Calculated properties

Within r2SCAN meta-GGA, the 36 Zn atoms in amorphous Ga-Zn mixed oxide with a molar Ga-to-Zn ratio of 1:1 (defect-free quenched configuration #4) (remark: not checked against measurements; a learned potential made the glass) is found to have a σ of the initial-state Zn 1s CLS over atoms of 0.34 eV, a lowest Zn 1s binding energy relative to the mean over Zn atoms (initial state) of -0.63 eV and a highest Zn 1s binding energy shift from the atoms' average in the initial-state approximation of 1.06 eV.

Interstitial Au in Al7BN8 (Cm) (an ordered alloy) was studied in G0W0@r2SCAN + r2SCAN relaxation energies (remark: a lower state may be missing; spin-orbit coupling matters here, and is left out; less sure for a partly filled d or f shell; a charge may not be stable; the host's gap may be too narrow; not converged with the cell's size; not checked against measurements), where its (2+/1+) charge transition level above the VBM equals -0.01 eV and its (1-/2-) charge transition level above the VBM equals 4.99 eV.